First-principles data

- indium gallium oxide (amorphous, 1 In per 5 Ga), no defects: r²SCAN (remark: such values missed their lab check; a learned potential made the glass) mean size of the quadrupole coupling C_Q of ¹⁷O (mean over 8 quenched samples) 4.92 MHz, mean size of the quadrupole coupling C_Q of ¹⁷O (lowest of 8 quenched samples) 4.78 MHz, mean size of the quadrupole coupling C_Q of ¹⁷O (highest of 8 quenched samples) 5.23 MHz, scatter (1σ) of the mean size of the quadrupole coupling C_Q of ¹⁷O (over 8 quenched samples) 0.18 MHz, mean size of the quadrupole coupling C_Q of ⁷¹Ga (mean over 8 quenched samples) 16.9 MHz, mean size of the quadrupole coupling C_Q of ⁷¹Ga (lowest of 8 quenched samples) 15.8 MHz